DFT results

| crystal | case | functional | remark | nearest-neighbor distance from adsorbate Ir to surface Ir [Å] | Ir–Cl bond distance in the adsorbate [Å] |
|---|---|---|---|---|---|
| IrCl adsorbed on O-precovered Ir(111) with 9.7 O atoms per nm² | slab cell with a surface area of 1.03 nm² | rev-vdW-DF2 | the layer rearranges into a higher form than its reference, and a lower one may exist; the search may have missed a lower arrangement of the layer | 2.64 | 2.22 |